According to HSE06-D3(BJ)//r2SCAN+rVV10, the etch step (*Ge)2(*GeCl)SiCl + Cl2(g) → (*Ge)2SiCl2 + *GeCl2 (Cl2 breaking the Si-Ge dimer bond; Ge in place of three of the site's Si neighbours) on Si(100)-(2×1), with one Cl on each dimer atom (1.18 nm² cell) (remark: not checked against measurements) has an adsorption energy before reaction (negative if bound) of -0.19 eV, a reaction energy (from the separated reactants to the product) of -1.30 eV and a reaction energy (from the separated reactants to the product, at the best site found) of -1.34 eV.

According to RPBE//r2SCAN+rVV10, the etch step (*O)3Si(CH3) + HCl(g) → (*O)3SiCl + CH4(g) (HCl replacing CH3) on single-silanol-terminated (101) surface of α-cristobalite SiO2 with a hydroxyl density of 4.9 nm⁻² (in-plane cell area of 1.63 nm²) (remark: not checked against measurements) has an adsorption energy before reaction (negative if bound) of -0.07 eV, a reaction energy (from the separated reactants to the separated products) of -0.85 eV, a reaction energy (from the separated reactants to the separated products, at the best site found) of -0.91 eV, a reaction energy (from the separated reactants to the adsorbed products, before desorption) of -0.77 eV and a desorption energy of the gaseous product of -0.08 eV.

According to r2SCAN+rVV10, the reaction Si2H6(g) → Si2H5* + H* (dissociative adsorption) at the two atoms of one dimer (bare Si and bare Si) on clean Si0.5Ge0.5(001)-2×1 (2.46 nm² cell) (remark: not checked against measurements; one random arrangement of the alloy) has an adsorption energy before reaction (negative if bound) of -0.65 eV and a reaction energy (from the separated reactants to the product) of -2.44 eV.